Computed values

Crystal & Symmetry & System & Theory & Remark & Result \\
\hline
C54 TiSi$_2$(001)/bcc Ta(110) coincidence interface with Mn at a substitutional Ti site & - & substituting on the most open Ti site, one solute atom per 1.18 nm², matched at 6:15 surface cells, rotated by 10.7°, Ta strained by 1.6% and 0.2%, with a the shortest axis and c the longest & DFT (r2SCAN) & not checked against measurements; an idealized interface, with no sites tried inside the Ta & segregation energy from a substitutional site in bulk TiSi2 (negative if bound) -0.67 eV \\
near-interfacial C DB (three back bonds to Si) with added F in model 2 of a stack of SiO$_2$ on {0001}-oriented 4H-SiC & - & 0.9 Å into the 4H-SiC from interface 2, the C face, (000-1), of 4H-SiC against SiO2 & hybrid DFT (HSE06) & one site in one model; the site was built around H, so may be tight; a lower structure may be missing; not checked against measurements & binding energy (positive if bound) relative to a free F atom (charge 0 before and after) 3.52 eV; binding energy (positive if bound) relative to a free F atom (Fermi level at the VBM of 4H-SiC) 3.52 eV; binding energy (positive if bound) relative to a free F atom (Fermi level at mid-gap of 4H-SiC) 3.52 eV; binding energy (positive if bound) relative to a free F atom (Fermi level at the CBM of 4H-SiC) 2.09 eV \\
H-passivated AlN(0001) (2×2) surface with N adatoms & - & reaction Ga(C2H5)3(g) + H* → Ga(C2H5)2* + C2H6(g) (exchange with a surface group; the molecule's C atom bonds to the surface group's H atom, and the rest of the molecule stays on the surface) at a surface N adatom, 1.00 nm² cell & HSE06-D3(BJ)//r2SCAN+rVV10 & not checked against measurements; a higher saddle may lie on the way; a lower path may exist; the saddle covers only a later part of the step; the saddle covers only part of the step & reverse barrier (from the adsorbed products) 0.68 eV \\
ZrO$_2$ (Pca2₁) & - & (101) film at +1% biaxial strain, uniform polarization reversal with oxygen crossing the cation planes, through Pbcm & DFT-PBEsol & not checked against measurements & switching barrier 153.3 meV per formula unit; spontaneous polarization (half the charge switched along c) 67.7 μC/cm² \\
Ag(100) surface carrying 18.1 adsorbed oxygen atoms per nm², with no termination before adsorption & - & reaction H2O(g) → O(surface) + H2(g), 1.33 nm² cell & rev-vdW-DF2//r2SCAN+rVV10 & r2SCAN+rVV10 missed its lab check; a rebuilt layer, which a real surface needn't reach; the slab may be too thin & mean reaction energy (from zero up to this coverage) 1.99 eV \\
amorphous In-Ga oxide (In:Ga = 2:1) & - & O atom (of a hydroxyl; neighbours In at 2.17 Å (which has 6 O), In at 2.20 Å (6 O), In at 2.27 Å (6 O); H at 0.974 Å; 0.97 Å from the defect) at an O vacancy holding two H (charge +2; as one H on metal and a hydroxyl; the missing O was bonded to 1 In and 2 Ga; nearest metals Ga at 2.0 Å, Ga at 2.1 Å, In at 2.4 Å, In at 3.0 Å and Ga at 3.7 Å) & LAK ΔSCF on r2SCAN geometries & a learned potential made the glass; without the cell's charged background, about 0.2 eV higher per unit of positive charge & core-level O 1s binding-energy shift (relative to its element's mean in the defect-free film) 2.42 eV \\
initially bare α-Al2O3(0001), after replacing 7.3 O per nm² by S & - & 1.37 nm² cell & HSE06//r2SCAN+rVV10 & a rebuilt layer, which a real surface needn't reach & shift of the vacuum level from the unmodified surface (against the potential deep in the slab) 1.68 eV \\
YAG (Y$_3$Al$_5$O$_{12}$) & - & interstitial Ag & hybrid DFT (HSE06) & a lower state may be missing; this method missed its lab check on levels & emission width at 300 K (electron capture at charge +2) 0.69 eV \\
bare silicon (111) in the adatom and rest-atom (2×2) reconstruction & - & surface Si atom (bonded to 2 Si, and to In of the adsorbate; 0.8 Å above the adsorbate-free surface's top heavy atom) beside reacted InMe3 (split into CH3In (on Si) and 2 × CH3 (on Si)), coverage 0.65 per nm² & HSE06 ΔSCF on r2SCAN+rVV10 geometries & its lab check passed, but had no case like this; the real surface's full reconstruction is left out; other products may be lower & core-level Si 2p3/2 binding energy (from the vacuum level of the adsorbate-free surface, calibrated to one measured line) 103.46 eV; core-level Si 2p3/2 binding-energy shift (relative to the substrate's own line) -0.64 eV \\
H-terminated Ge(111) (one H per top Ge atom) with 3.2 H per nm² additionally adsorbed & - & 1.25 nm² cell & rev-vdW-DF2//r2SCAN+rVV10 & a rebuilt layer, which a real surface needn't reach; r2SCAN+rVV10 missed its lab check on level shifts & shift of the vacuum level from the unmodified surface (against the potential deep in the slab) -0.03 eV \\
gaseous Ta(SH)2 & - & name: bis(sulfanyl)tantalum & binary-encounter-Bethe (BEB) theory on G0W0 levels//ωB97X-D3(BJ) & not checked against measurements; a ground state's spin is unsure & total electron-impact ionization cross section at 50 eV 14.9 Å²; total electron-impact ionization cross section at 70 eV 14.8 Å²; total electron-impact ionization cross section at 100 eV 13.7 Å²; total electron-impact ionization cross section at 200 eV 10.2 Å²; total electron-impact ionization cross section at 500 eV 5.69 Å²; total electron-impact ionization cross section at 1000 eV 3.38 Å² \\
amorphous multicomponent oxide with In, Ga and Zn cations in a mole ratio of 2:3:1 & - & In atom (bonded to 6 O; 3.80 Å from the defect) at an O vacancy holding one H (charge -1; as H on metal; the missing O was bonded to 1 In and 2 Ga; nearest metals In at 1.8 Å, Ga at 1.8 Å, Ga at 2.4 Å, Zn at 2.8 Å and In at 2.9 Å) & DFT (r2SCAN) & such values missed their lab check, which had only other elements; a learned potential made the glass; metals trap two of the electrons, and in HSE06 such forms are almost never as stable as charge +1 & quadrupole coupling C_Q of ¹¹⁵In -256 MHz; field-gradient asymmetry η 0.36 \\
amorphous In-Ga-O with In:Ga = 1:2 & - & In atom (bonded to 5 O at 2.01 to 2.26 Å), defect-free, quenched sample 4 & HSE06 on r2SCAN geometries & such values missed their lab check, which had only other elements; a learned potential made the glass & quadrupole coupling C_Q of ¹¹⁵In -301 MHz \\
HfSiO4 & I41/amd & B on Si's site next to F on O's site, charge -1, spin 1/2, about Cs symmetry, nucleus: O with 1 B at 1.44 Å and 2 Hf at 2.13 to 2.24 Å, 1.44 Å from the atom with the most spin & r2SCAN on HSE06 geometries & this charge is never the stable one; in a test radical the isotropic part was over 25% off the all-electron value & isotropic ¹⁷O hyperfine coupling a -49.0 MHz; axial ¹⁷O hyperfine coupling b (A∥ = a + 2b) -5.65 MHz \\
t-HfO$_2$:Gd (P42/nmc) with 6.25% Gd on the cation sublattice and 1.56% charge-compensating V_O on the O sublattice & - & clamped to the polar phase's (001) plane at +2% biaxial strain, in its own lowest orientation, one quasi-random Hf30Gd2O63 cell & DFT-PBEsol & the same calculation in r2SCAN+rVV10 missed its lab check; the tetragonal cell is distorted, and is tetragonal only on average & energy relative to the polar Pca21 film 10.5 meV per formula unit \\
Ir(111) precovered with 0.25 ML O at fcc hollow sites in a (2×2) arrangement, plus 3.9 adsorbed F per nm² & - & reaction HF(g) → F(surface) + 1/2 H2(g), 1.02 nm² cell & RPBE//r2SCAN+rVV10 & r2SCAN+rVV10 missed its lab check & mean reaction energy (from zero up to this coverage) 0.52 eV \\
thermal ALD of MoSi$_2$ on Mo/Si-terminated tetragonal MoSi$_2$(110) from MoI$_4$, then SiH$_4$, then H$_2$ & - & doses: 10 Pa for 2 s then 100 Pa for 10 s then 100 Pa for 10 s, with 5 s purges & a mean-field microkinetic model on rev-vdW-DF2 (worse than guessing on published processes) & this model missed its lab check; growth from the precursor alone may be false; some by-products' volatility is assumed; rests on which adsorbates are assumed to crowd each other & lowest temperature of the ALD window (scanned from 50 to 400 °C) 350 °C \\
Al & Fm$\bar{3}$m & Sn randomly substituted for Al, 25.0 per 100 lattice sites & r2SCAN on PBEsol geometries & the lattice partly rebuilt itself on relaxing; a cell changed shape, which a film might not allow & rough share of the projected density of states at the Fermi level (on Al) 46 %; rough share of the projected density of states at the Fermi level (on Sn) 54 % \\
wurtzite GaN & P6$_3$mc & Pd-for-Ga substitution, charge -1, spin 1, about Cs symmetry, nucleus: N with 3 Ga at 1.91 Å and 1 Pd at 2.14 Å, 2.14 Å from the atom with the most spin & PBEsol on HSE06 geometries & - & isotropic ¹⁴N hyperfine coupling a 14.7 MHz; axial ¹⁴N hyperfine coupling b (A∥ = a + 2b) 4.95 MHz; quadrupole coupling eQVzz/h of ¹⁴N 0.47 MHz; net spin on the atom (in its Voronoi cell) 0.228 electrons \\
α-cristobalite SiO$_2$(101) with a single-silanol density of 4.9 nm⁻² & - & band of the skeletal bend at O bonded to C and Ru (mixed with the skeletal bend at Ru bonded to four O; one mode per cell) at the reacting site after the step O-Ru(C5H5)* + HCOOH → O-Ru(O2CH)* + CpH (earlier: RuCp2 binds at O-H and loses Cp as CpH), 1.6 nm² cell & rev-vdW-DF2 & not checked against measurements; the product may have lower forms & infrared intensity (per cell, field normal to the surface) 23 km/mol \\
one Cl atom replacing one O atom in a-InGaZnO$_4$ at a reduced density of 5.24 g/cm³ & - & - & DFT (r2SCAN) & a learned potential made the glass; not checked against measurements; only 4 of 8 sites gave a value; a lower hop is often missed; one hop doesn't show how mobile it is; the sites that gave a value needn't be typical & standard deviation over sites of the lowest single-hop barrier (charge +1, Cl moves to another place) 0.79 eV \\
H-free amorphous silicon oxycarbide with 9 at.% C (Si$_{42}$C$_{10}$O$_{64}$ model) & - & reaction Si-C + HCl → Si-Cl + H-C of one molecule with one Si-C bond, at one 1.89 Å bond picked as typical, with the attacked Si bonded to 3 O and 1 C, and the leaving C to 4 Si at angles of 107°, 114° and 117° to the bond & r2SCAN+rVV10 & not checked against measurements; the glass is a bond-switching model & energy of the molecule beside the bond before it reacts (relative to the free gas and the empty glass) 0.92 eV \\
cubic Y$_2$O$_3$ & Ia$\bar{3}$ & Si-for-Y substitution, charge 0, spin 1/2, on the Y site with 6 O at a mean 2.28 Å, about C1 symmetry, nucleus: Y with 6 O at 2.22 to 2.75 Å, 3.9 Å from the atom with the most spin & PBEsol on HSE06 geometries & this charge is never the stable one & net spin on the atom (in its Voronoi cell) 0.191 electrons \\
rutile SnO$_2$ & - & Co-for-Sn substitution, charge -1, spin 2, about D2h symmetry, nucleus: O with 3 Sn at 2.06 to 2.07 Å, 4.65 Å from the atom with the most spin, mean of 2 alike & PBEsol on HSE06 geometries & - & isotropic ¹⁷O hyperfine coupling a -2.96 MHz; axial ¹⁷O hyperfine coupling b (A∥ = a + 2b) -0.43 MHz; quadrupole coupling eQVzz/h of ¹⁷O 6.47 MHz; net spin on the atom (in its Voronoi cell) 0.012 electrons \\
non-polar orthorhombic (Pbcn) HfO2 with Ga on 9.38% of the cation sites and V on 9.38% of the cation sites & - & stress-free, one quasi-random Hf26Ga3V3O64 cell & DFT (r2SCAN) & not checked against measurements & energy relative to the polar Pca21 phase -27.0 meV per formula unit \\
4H-SiC & - & Si vacancy defect complexed with interstitial O, on the hexagonal site of Si, net spin 1 μB at charge +1 and 0 μB at charge 0 & HISS & the same atoms are lower as another defect; the spin is unsure; may be a broken-symmetry spin state; such values missed their lab check & relaxation energy (charge +1, from the geometry of charge 0) 0.75 eV; Huang Rhys factor (charge +1, from the geometry of charge 0) 13; effective phonon energy (charge +1, along the +1/0 configuration coordinate) 55 meV; relaxation energy (charge 0, from the geometry of charge +1) 1.42 eV; Huang Rhys factor (charge 0, from the geometry of charge +1) 31; effective phonon energy (charge 0, along the +1/0 configuration coordinate) 44 meV \\
monoclinic HfO$_2$ & - & Er-for-Hf substitution, charge -1 & DFT-PBEsol & - & distance from Er to O (the 5th nearest O) 2.27 Å; stretching force constant between Er and O (the 5th nearest O) 3.1 eV/Å²; distance from Er to O (the 6th nearest O) 2.29 Å; stretching force constant between Er and O (the 6th nearest O) 1.9 eV/Å²; distance from Er to O (the 7th nearest O) 2.30 Å; stretching force constant between Er and O (the 7th nearest O) 2.2 eV/Å² \\
TS1 for Ge-Si cleavage of GeH$_2$(SiH$_3$)-SiH$_3$ (SiGe cluster model) by HF + H$_3$O⁺ in aqueous solution & - & 3 further explicit waters, etchant at 1 mol/L, its parts already together, dissociative path; at this point: Ge-Si breaks and 2 H transfers & B3LYP-D4/C-PCM & - & Ge-Si distance (bond to the leaving group) 2.663 Å; magnitude of the imaginary frequency 1077 cm-1 \\
rhombohedral Bi$_2$Te$_3$ & R$\bar{3}$m & interstitial Ti & r2SCAN+rVV10 with HSE06 band edges & a lower state may be missing; spin-orbit coupling matters here, and is left out; less sure for a partly filled d or f shell; this method missed its lab check & transition level above valence band (+3/+2) 0.35 eV; transition level below conduction band (+3/+2) 0.49 eV \\
an O vacancy in amorphous In-Ga-Zn oxide (In:Ga:Zn = 2:1:2) & - & 161-atom sample no. 6 & HISS + transition-state theory with r2SCAN prefactors & a learned potential made the glass; not checked against measurements; corrected for the glass's own relaxation & log10 of the diffusivity's Arrhenius prefactor in cm²/s (charge +2, 100 to 400 °C) -2.1 \\
Os & P6$_3$/mmc & In substituting for Os at the I2 intrinsic stacking fault on (0001) & DFT (r2SCAN) & not checked against measurements; the reference site may not be converged & segregation energy (on the site nearest the fault plane, negative if bound) -1.014 eV \\
Si$_2$H$_6$(ads) → SiH$_3$SiH$_2$(ads) + H(ads) over Cp-precovered (1.9 per nm²) Co/Si-terminated CoSi(100) & - & 1.56 nm² cell & r2SCAN+rVV10//rev-vdW-DF2 & not checked against measurements; it may split as it lands; the slab's lower magnetic state isn't used & reaction energy (each species adsorbed separately) -0.56 eV \\